According to HSE06 hybrid DFT, V_O + F near the interface of a-Al$_{2}$O$_{3}$ on a-InGaZn$_{4}$O$_{7}$ (z = 0.1 Å into amorphous Al$_{2}$O$_{3}$, with z = 0 at interface 1) (remark: one site in one model; a nearby site is lower; a lower state of another sort isn't counted; a lower structure may be missing; not checked against measurements) has a binding energy (positive if bound) relative to interstitial F 3.7 Å into the amorphous Al2O3 (Fermi level at the VBM of amorphous InGaZn4O7) of 1.63 eV, a binding energy (positive if bound) relative to interstitial F 3.7 Å into the amorphous Al2O3 (Fermi level at mid-gap of amorphous InGaZn4O7) of 2.20 eV and a binding energy (positive if bound) relative to interstitial F 3.7 Å into the amorphous Al2O3 (Fermi level at the CBM of amorphous InGaZn4O7) of 2.20 eV.